Simulation summary

Q: What does LDA give for orthorhombic MgGeS₃ in Pnma?
A: The electron effective mass is 0.44 m_e.

Q: What does r2SCAN+D4 give for triclinic C₈H₉FN₂O₃ in P1̄ (remark: doubtful)?
A: The electron effective mass is 4.08 m_e.

Q: What does rev-vdW-DF2 give for rhombohedral Ge₂AlTaO₆ in R3̄?
A: The electron effective mass is 1.46 m_e.

Q: What does r2SCAN+rVV10 give for monoclinic FeNb₂S₆ in Cm (+1.6% uniaxial strain along [010], other dimensions held) (remark: doubtful)?
A: The electron effective mass is 0.54 m_e.

Q: What does PBEsol give for monoclinic Al₄SiO₈ in C2/m?
A: The electron effective mass is 0.40 m_e.

Task: estimate the SOGGA result for TiPtS4 in P2/m (remark: doubtful).
Answer: electron effective mass 0.47 m_e

Q: What does r²SCAN give for tetragonal Al₇NSb₆ in I4̄m2?
A: The electron effective mass is 0.30 m_e.

Q: What does HSE06+D3 give for triclinic C₄H₅BrClN₃ in P1̄ (+1.5% biaxial strain in the (001) plane)?
A: The electron effective mass is 3.35 m_e.